DFT results

Q: What does r²SCAN give for Tl8Al [I4/mmm, no. 139] (in the unit cell of In8Al)?
A: The density of states within about 0.2 eV of the Fermi level is 0.406 states/eV per atom.

Task: estimate the PBEsol+SOC result for MnAl [P4/mmm, no. 123] (-2.25% [001] uniaxial strain).
Answer: density of states within about 0.2 eV of the Fermi level 0.553 states/eV per atom, largest spin moment on one atom 2.240 μB and largest orbital moment on one atom, in size 0.031 μB
In the lab, unstrained MnAl (τ, P4/mmm) shows an ordered moment of 1.94 μB (for Mn).

Task: estimate the MS0 result for ScRhGaAl4 [P4/mmm, no. 123].
Answer: density of states within about 0.2 eV of the Fermi level 0.273 states/eV per atom

Q: What does r2SCAN+rVV10 give for Zr2PdSi2 [Immm, no. 71]?
A: The density of states within about 0.2 eV of the Fermi level is 0.568 states/eV per atom.

Q: What does PBEsol give for BaMgAu [P-62m, no. 189] (+1.5% [11-20] uniaxial strain) (remark: doubtful: the cells may differ in a second way, such as a distortion that only some of them made, so their differences needn't come from the stated change)?
A: The density of states within about 0.2 eV of the Fermi level is 0.758 states/eV per atom.

Q: What does WC give for OsCoSn4 [I422, no. 97]?
A: The density of states within about 0.2 eV of the Fermi level is 0.558 states/eV per atom.

Q: What does r²SCAN give for SrMg5Sn2O [Cm, no. 8]?
A: The density of states within about 0.2 eV of the Fermi level is 0.265 states/eV per atom.

Task: estimate the PBEsol+SOC result for TaPd5Zn4 [P4/mmm].
Answer: density of states within about 0.2 eV of the Fermi level 0.337 states/eV per atom

Q: What does TM give for SbAlPAs [I4_1md, no. 109]?
A: The density of states within about 0.2 eV of the Fermi level is 0.318 states/eV per atom.

Task: estimate the r²SCAN result for Ta3Co3Cu4 [P3m1, no. 156].
Answer: density of states within about 0.2 eV of the Fermi level 0.686 states/eV per atom, spin polarisation near the Fermi level -23.35 % and largest spin moment on one atom 1.999 μB

Q: What does revTPSS give for AlAs2GaN4 [I-4, no. 82] (in the unit cell of AlIn2GaN4)?
A: The density of states within about 0.2 eV of the Fermi level is 0.251 states/eV per atom.

Q: What does optPBE-vdW give for Hf2Ir3Ni4 [C2/m, no. 12] (in the unit cell of Hf2Co3Ni4)?
A: The density of states within about 0.2 eV of the Fermi level is 0.751 states/eV per atom.

Q: What does r2SCAN+rVV10 give for α-TiAu (-3% isotropic strain within the (110) plane)?
A: The density of states within about 0.2 eV of the Fermi level is 0.490 states/eV per atom and the mean Fermi velocity is 4.245 10⁵ m/s.

Task: estimate the LDA result for rock-salt InP [Fm-3m, no. 225] (+2.4% [110] uniaxial strain).
Answer: density of states within about 0.2 eV of the Fermi level 0.542 states/eV per atom, mean Fermi velocity 7.500 10⁵ m/s and uniaxial stress, positive in tension 1.963 GPa

Q: What does WC give for Ta6Mo [I4/mmm]?
A: The density of states within about 0.2 eV of the Fermi level is 1.161 states/eV per atom.

Task: estimate the PBEsol result for Sc4W3S [Cmmm].
Answer: density of states within about 0.2 eV of the Fermi level 0.835 states/eV per atom